formula & space group & case & method & remark & result & experiment \\
\hline
orthorhombic magnesium vanadium oxide Mg3V2O8 & Cmce, #64 & point defect Co_V, 1 in 4 & AM05+U & doubtful & calculated widest band gap in the vicinity of the Fermi level 1.534 eV & undoped Mg3V2O8 (Cmce): optical gap = 3.85 eV (fundamental absorption boundary, optical absorption) \\
orthorhombic sodium thallium iodide Na4TlI5 & Immm, #71 & point defect Li_Na (site 1 of 2), 1 in 12 & HSE06 & - & calculated widest band gap in the vicinity of the Fermi level 3.772 eV; calculated ε(lowest unoccupied) − ε(highest occupied) 3.772 eV & - \\